| Formula | Symmetry | Case | Theory | Calculated band gap Eg [eV] |
|---|---|---|---|---|
| CoTiAs | F-43m | in the TiCoSb lattice | B3LYP | 1.96 |